Crystal  Symmetry  Theory  Magnetic moment [μB per atom]
ZnGeCl4  P21/c  HSE06 hybrid DFT  0.0
rhombohedral LiPb2TeO6  R-3  r2SCAN meta-GGA  0.0
Ta2O3Cl3  P4/mmm  HSE06 hybrid DFT  0.0
cubic Laves phase TaCr2  -  DFT-LDA  0.0
Mn3FeGe2  Ibam  r2SCAN meta-GGA  0.0
tetragonal AlBN2  I-42d  HSE06 hybrid DFT  0.0
hexagonal Mg2TiVWN5  P63mc  r2SCAN meta-GGA  0.0
tetragonal AgCuAl2Te4  I-42m  HSE06 hybrid DFT  0.0
orthorhombic PbTiO3  Cmcm  HSE06 hybrid DFT  0.0
tetragonal Hf2IrCuSn2  P-4m2  r2SCAN meta-GGA  0.0
RuZnSn  Fdd2  r2SCAN meta-GGA  0.0
monoclinic ordered CdIn3SnAs0.5P4.5  C2  r2SCAN+rVV10  0.0